Calculated properties

SiHI$_{2}$ on MnP-type RhSi(011) (axes b < a < c), Si termination, precovered with 8.8 Cl per nm², simulation cell of 1.58 nm² in the surface plane by rev-vdW-DF2 -> d$_{min}$(Si–Rh), adsorbate Si to surface Rh 2.35 Å, d$_{min}$(H–Rh), adsorbate H to surface Rh 1.69 Å, d$_{min}$(I–Rh), adsorbate I to surface Rh 2.68 Å, longest intra-adsorbate I-Si bond length 2.79 Å, d_Si–H of the adsorbed species 1.77 Å